[DFT-PBEsol] ordered Zr0.5Ti0.5O2 (I-4m2, no. 119), -0.5% [110] uniaxial strain: avg. transverse strain εT = 0.210 %